First-principles data

a free-standing (111) film of 8 cation layers cut from monoclinic (P21/c) ZrO2, bare by r2SCAN+rVV10 (remark: not checked against measurements; the k-mesh can miss a band edge) => ionisation energy (mean of both faces) 7.12 eV, electron affinity (mean of both faces) 3.02 eV, calculated band gap (counting any surface states) 4.1 eV